r²SCAN predicts that Fe5Ni2 [I4/mmm] has a net moment of 2.2 μB per atom. r²SCAN predicts that CuMgInTe3 [Cm] has a net moment of 0.0 μB per atom. r²SCAN gives Cu3AsO4 [P-3m1] a net moment of 0.0 μB per atom. HSE gives spinel Sn3N4 [Fd-3m] a net moment of 0.0 μB per atom. r²SCAN predicts that La2Al17 [R-3m] has a net moment of 0.0 μB per atom. r2SCANh predicts that ScInS2 [P63/mmc] has a net moment of 0.0 μB per atom. r²SCAN gives α-niobium(IV) oxide a net moment of 0.0 μB per atom. r²SCAN gives BaPdSn3 [I4mm] a net moment of 0.0 μB per atom. r²SCAN gives Pt5AgSi [P4/mmm] a net moment of 0.0 μB per atom. r²SCAN predicts that delta′-SrSiO3 [P21/c] has a net moment of 0.0 μB per atom. r2SCAN+U predicts that Cu2FeO2(BO3) ludwigite has a net moment of 0.0 μB per atom. r²SCAN gives SrV3O8 [Cm] (remark: the magnetic order is undecided) a net moment of 0.1 μB per atom.